r²SCAN predicts that alpha-Li3Sb (at a pressure of 3 GPa) has a theoretical energy gap of 0.7 eV. Measurements on Li3Sb (α, Na3As type, P63/mmc) at ambient pressure find a band gap of 1.0 eV (thermal gap, approximate).
HSE gives Cu3AsS4 (P-43m) a theoretical energy gap of 0.0 eV. Experiment gives Cu3AsS4 (phase not stated) a band gap of 1.24 eV (298 K).
HSE06@PBE predicts that Li2NbBiO6 (R3, rhombohedral) (uniaxial strain ∥ [1-100]: -2.4%) has a theoretical energy gap of 2.9 eV.
GGA-PBEsol gives GaIn2BP4 (Pm) (+4.5% shear strain between [010] and [001]) (remark: doubtful: the gap is so narrow that the bands may be crossed or inverted) a theoretical energy gap of 0.1 eV.